| formula | space group | functional | mean energy of a set of vacancies with the RPA's correction [eV] |
|---|---|---|---|
| LaRh4Ge6 | I-42m | r²SCAN with the RPA's correction | 1.08 |